formula, system, method, remark, result
dissociation of adsorbed Si2H6 into adsorbed SiH3SiH2 and H on (CH3)3CN-precovered Mo(110) (2.9 (CH3)3CN per nm²), 1.75 nm² surface supercell, harmonic transition-state theory on RPBE//rev-vdW-DF2, "it may split as it lands; the saddle is mainly another motion than the bond's breaking; the reactant is unbound in this method, so this means little", log10(k_f/s⁻¹) at 200 °C 3.7; log10(k_f/s⁻¹) at 300 °C 5.1; log10(k_f/s⁻¹) at 400 °C 6.0
cyclo[C(C(C)(CH3))CHCC(CH2)CHCH]* + O* → cyclo[C(C(C)(CH3))CCC(CH2)CHCH]* + OH* on Ru(0001), -, harmonic transition-state theory on r²SCAN+rVV10//rev-vdW-DF2, "the same calculation in rev-vdW-DF2 missed its lab check on barriers; the barrier may be too low, as DFT didn't follow the whole path", log10 of the forward rate constant in site⁻¹ s⁻¹ at 200 °C and unit coverages -6.1; log10 of the forward rate constant in site⁻¹ s⁻¹ at 300 °C and unit coverages -2.7; log10 of the forward rate constant in site⁻¹ s⁻¹ at 400 °C and unit coverages -0.2; base-10 logarithm of the per-site reverse rate constant in s⁻¹ at 300 °C and unit coverages 6.4
CCCCC(ads) → CCCC(ads) + C(ads) on Ir(211), -, harmonic transition-state theory on optB88-vdW//rev-vdW-DF2, the same calculation in rev-vdW-DF2 missed its lab check on barriers, log10(k_f/s⁻¹) at 200 °C -1.9; log10(k_f/s⁻¹) at 300 °C 0.7; log10(k_f/s⁻¹) at 400 °C 2.5; base-10 logarithm of the per-site reverse rate constant in s⁻¹ at 300 °C and unit coverages 0.8
"Langmuir–Hinshelwood step RhCl(CO)2* + SiH3* → Rh(CO)2* + SiH3Cl* on the Si termination of RhSi(011) (structure type MnP, lattice constants b < a < c)", -, harmonic transition-state theory on r²SCAN+rVV10//rev-vdW-DF2, the same calculation in rev-vdW-DF2 missed its lab check on barriers; further bonds break past the saddle, log10 of the forward rate constant in site⁻¹ s⁻¹ at 200 °C and unit coverages 3.4; log10 of the forward rate constant in site⁻¹ s⁻¹ at 300 °C and unit coverages 5.1; log10 of the forward rate constant in site⁻¹ s⁻¹ at 400 °C and unit coverages 6.4; base-10 logarithm of the per-site reverse rate constant in s⁻¹ at 300 °C and unit coverages 8.9
bond scission of adsorbed CH3CH2I that gives CH3CHI* and H* on rhodium (111), -, harmonic transition-state theory on optB88-vdW//rev-vdW-DF2, "the same calculation in rev-vdW-DF2 missed its lab check on barriers; only an estimate, as no saddle converged; further bonds break past the saddle", log10(k_f/s⁻¹) at 200 °C -1.6; log10(k_f/s⁻¹) at 300 °C 1.0; log10(k_f/s⁻¹) at 400 °C 2.8; log10 of the fraction of gas-phase collisions with the surface that lead to reaction at 300 °C -4.0
the reaction SiBr2N(CH3)2* → N(CH3)2* + SiBr2* on Si-terminated NbSi2(10-12), -, harmonic transition-state theory on r²SCAN+rVV10//rev-vdW-DF2, the same calculation in rev-vdW-DF2 missed its lab check on barriers, log10(k_f/s⁻¹) at 200 °C 7.2; log10(k_f/s⁻¹) at 300 °C 8.3; log10(k_f/s⁻¹) at 400 °C 9.1; base-10 logarithm of the per-site reverse rate constant in s⁻¹ at 300 °C and unit coverages 9.0
the reaction CH3N(CH)CHCN(CH3)CH3* + O* → CH3N(CH)CHCN(CH2)CH3* + OH* on Co(0001), -, harmonic transition-state theory on RPBE//rev-vdW-DF2, -, log10 of the forward rate constant in site⁻¹ s⁻¹ at 200 °C and unit coverages -0.9; log10 of the forward rate constant in site⁻¹ s⁻¹ at 300 °C and unit coverages 1.5; log10 of the forward rate constant in site⁻¹ s⁻¹ at 400 °C and unit coverages 3.2; base-10 logarithm of the per-site reverse rate constant in s⁻¹ at 300 °C and unit coverages 4.1
elementary step *Al(N(CH3)3) → *Al + *N(CH3)3 on the Al termination of Al3Ti(110), -, harmonic transition-state theory on rev-vdW-DF2, this method missed its lab check on barriers, log10(k_f/s⁻¹) at 200 °C 8.4; log10(k_f/s⁻¹) at 300 °C 9.3; log10(k_f/s⁻¹) at 400 °C 9.9; base-10 logarithm of the per-site reverse rate constant in s⁻¹ at 300 °C and unit coverages 7.8